{"compound": "amorphous Al2O3 with 7.2 OH per nm²", "system": "surface O atom (bonded to H and Al, and to Ti of the adsorbate; 0.7 Å below the adsorbate-free surface's top heavy atom) beside intact adsorbed TiI4, coverage 0.90 per nm²", "method": "r²SCAN+rVV10", "remark": "one small patch, and a learned potential made the glass; the surface is metastable, as it has a lower form; partly dissociated, with a bond stretched by over 18%; a bond of the surface opens", "length of the O–H bond [Å]": 0.96, "length of the O–Al bond [Å]": 1.83, "surface–adsorbate O–Ti bond length [Å]": 1.97}
{"compound": "α-cristobalite SiO2(101) with 4.9 single silanols per nm²", "system": "surface O atom (bonded to H and Si, and to In of the adsorbate; donating an H bond to O; 0.1 Å below the adsorbate-free surface's top heavy atom) beside intact adsorbed InCl3, coverage 0.61 per nm²", "method": "r²SCAN+rVV10", "length of the O–H bond [Å]": 0.98, "length of the O–Si bond [Å]": 1.68, "surface–adsorbate O–In bond length [Å]": 2.21, "r(H···O) as hydrogen-bond donor [Å]": 2.05}